Simulation summary

RPBE run on a single Ru adatom on Co(0001) with Sb in a quarter of its top layer (remark: the added element's arrangement is assumed) finished: distance to the nearest Co atom (at the easiest hop's saddle) = 2.25 Å, height above the clean surface's outermost atom (at the easiest hop's saddle) = 0.91 Å, Bader charge (at the easiest hop's saddle) = -0.16 e, magnitude of its Hirshfeld spin moment (at the easiest hop's saddle) = 1.48 μB